Computed values

4H-carborundum, v<sub>C</sub>–H<sub>i</sub> complex, at a hexagonal (h) C lattice site, total spin moment 0 μB in the +3 charge state and 1 μB in the +2 charge state, a metastable rather than ground state in the +3 charge state by HSE06 (remark: one charge is never the lowest (negative U); such values missed their lab check) → reorganisation energy λ for q = +3, starting at the q = +2 equilibrium geometry 0.64 eV, reorganisation energy λ for q = +2, starting at the q = +3 equilibrium geometry 0.75 eV
gas-phase dissociative electron attachment e⁻ + SbH2(OtBu) → SbH(OtBu)⁻ + H by CCSD(T)//ωB97X-D3(BJ) (remark: not checked against measurements) → 0 K thermochemical limit for the reaction 1.43 eV
hydroxylated monoclinic HfO<sub>2</sub>(-111) slab carrying 2.3 bridging and 2.3 terminal OH groups per square nanometer, band of the O-H stretch of hydrogen-bonded OH bonded to two Hf (2 modes per cell) at the reacting site before the step O-H* + MoF6 → O-MoF5* + HF, cell area 1.3 nm² by PBEsol (remark: other bonds also changed, which the equation doesn't show) → average length of the bonds undergoing the stretching vibration 1.029 Å
cobalt disilicide in #225, In diffusing by the vacancy mechanism, substitutional on the Si site, paired with V_Si by RPBE on r²SCAN geometries (remark: not checked against measurements; may not be converged with the cell's size; the host rearranges differently round the pair and the lone vacancy) → solute–vacancy binding enthalpy at 0 K (positive when the pair is bound) 0.56 eV
surface reaction SiH<sub>3</sub>CH<sub>3</sub>(ads) → SiH<sub>2</sub>CH<sub>3</sub>(ads) + H(ads) on Co/Si-terminated CoSi(100) initially covered with 8.5 Cl adatoms per nm², surface cell area 1.17 nm² by rev-vdW-DF2 (remark: not checked against measurements; the surface itself rearranges; the layer rearranges into a higher form than its reference, and a lower one may exist) → Δ<sub>r</sub>E for separately adsorbed species 0.25 eV
TiO<sub>2</sub>(001) (anatase, hydroxylated, terminal OH at 4.7 nm⁻²), surface O atom (bonded to Ti, and to Si of the adsorbate; accepting an H bond from O; 0.1 Å above the adsorbate-free surface's top heavy atom) beside the adsorbed product of the step O-H* + SiCl4 → O-SiCl3* + HCl, 0.78 nm⁻² coverage by r²SCAN+rVV10 (remark: the real surface's full reconstruction is left out; the product may have lower forms) → bonded O–Ti distance 1.89 Å, surface–adsorbate O–Si bond length 1.61 Å, accepted H-bond length (H···acceptor, O donor) 1.69 Å
aqueous Si–Si hydrolysis of the silicon model cluster Si(SiH<sub>3</sub>)F<sub>2</sub>–SiH<sub>3</sub>, associative mechanism, in pure water, 2 extra water molecules treated explicitly by ωB97M-V/C-PCM//B3LYP-D4 (remark: this method missed its lab check; the change with temperature is unreliable) → log10 of the pseudo-first-order Eyring rate constant per bond in s⁻¹ at 80 °C in pure water -4.0, log10 of the pseudo-first-order Eyring rate constant per bond in s⁻¹ at 160 °C in pure water -2.5
BH<sub>3</sub>(ads) → BH<sub>2</sub>(ads) + H(ads) on Me-amd-precovered (3.1 nm⁻²) Ru(0001), 1.59 nm² cell, Me-amd: N,N'-dimethylacetamidinate by harmonic transition-state theory on rev-vdW-DF2 (remark: this method missed its lab check on clean surfaces' barriers; any barrier to entering the layer is left out) → log10 of the unblocked reaction probability per gas-surface encounter at 300 °C (no blocking by the layer) 0.0
GaN(10-10) slab with each top Ga terminated by a single NH<sub>2</sub> and each top N by a single H, F atom (no bond to the surface; accepting 3 H bonds from N) of reacted HF (split into F (with no bond to the surface) and H (on N)), 1.01 nm⁻² coverage by r²SCAN on r²SCAN+rVV10 geometries (remark: other products may be lower) → F Bader charge (ground state) -0.83 e, final-state Bader charge of F, including the core-hole charge -0.02 e, adsorbate's uptake of Bader electrons in response to core ionisation (overstates the charge transfer) 0.20
chlorinated (0001) surface of α-Al<sub>2</sub>O<sub>3</sub> carrying 5.1 terminal (singly bonded) Cl and 5.1 bridging OH per nm², C atom (in C4H13N2Si; bonded to 3 H and N; C-N 1.45 Å; one of 2 alike) of the adsorbed product of the step O-H* + SiH(NMe2)3 → O-SiH(NMe2)2* + HNMe2, 0.73 nm⁻² coverage by r²SCAN+rVV10 (remark: the product may have lower forms) → bonded C–H distance 1.09 Å, height along the surface normal, measured from the adsorbate-free slab's topmost heavy atom 1.1 Å
monoclinic zirconium oxide, Ca<sub>Zr</sub>–Ti<sub>Zr</sub> complex, charge -1, spin 1/2, about C1 symmetry, nucleus: Ti with 6 O at 1.84 to 2.15 Å, part of the defect, 2.83 Å from the atom with the most spin by DD-PBE0 on HSE06 geometries (remark: this charge is never the stable one) → N↑ − N↓ in the atom's Voronoi cell -0.021 electrons
cubic gallium(III) arsenide, W<sub>i</sub>, overall spin moment 1 μB when the defect charge is +1, 0 μB when it is 0 by HISS (remark: such barriers missed their lab check, and real ones can be far lower) → ΔE<sub>b</sub> for h⁺ capture (Marcus), initial charge state 0 1.29 eV
amorphous mixed oxide of indium, gallium and zinc in the atomic proportions 10:1:1, O atom (bonded to 3 In and 1 Zn; 2.94 Å from the defect) at an O vacancy with one H 2.1 Å away (charge -1; as H on metal; the missing O was bonded to 3 In and 1 Zn; the metals nearest to the vacant site are In at 1.6 Å, In at 1.8 Å, Zn at 2.4 Å, In at 2.8 Å and In at 3.5 Å) by LAK on r²SCAN geometries (remark: such values missed their lab check; a learned potential made the glass; it may ionize in a larger cell; metals trap two of the electrons, and in HSE06 such forms are almost never as stable as charge +1) → C_Q (e²qQ/h) of ¹⁷O -3.48 MHz
initially clean Ir(111) after adsorption of 23.6 O atoms per nm², removal of one surface atom as IrO3(g), 0.76 nm² surface cell by r²SCAN+rVV10 (remark: not checked against measurements; a rebuilt layer, which a real surface needn't reach; an upper bound; r2SCAN+rVV10's magnetism here may be an artefact) → minimum removal energy over the sites sampled, any ligands coming from the surface 5.06 eV
RhF<sub>3</sub> on the Al/Rh-terminated (110) surface of RhAl at an initial Cl coverage of 3.0 atoms nm⁻², surface cell area 1.01 nm² by r²SCAN+rVV10//rev-vdW-DF2 (remark: the same calculation in rev-vdW-DF2 missed its lab check on clean surfaces) → adsorption energy (negative values indicate binding) -5.95 eV
AlN(0001) carrying 0.75 F per outermost Al atom, with 2.0 N/nm² each replaced by 3 F, reaction N(surface) + 3/2 F2(g) → 3 F(surface) + 1/2 N2(g), 1.00 nm² surface cell by HSE06//r²SCAN+rVV10 (remark: not checked against measurements; a rebuilt layer, which a real surface needn't reach; the polar slab has an unscreened field) → ΔE<sub>r</sub> averaged over coverage from 0 to this value -11.73 eV